DFT results

Q: What does r2SCAN+rVV10 give for tetragonal InGaAs2(001) [zincblende (100)]/tetragonal ZnSnP2(100), lattice match 2?
A: The shortest cross-interface distance d_min is 2.36 angstrom.

Task: estimate the r2SCAN+rVV10 result for tetragonal WSi2(110)/hexagonal ZnS(0001)A [4H polytype].
Answer: shortest film–substrate distance 2.18 angstrom and interface dipole (ID) -1.50 eV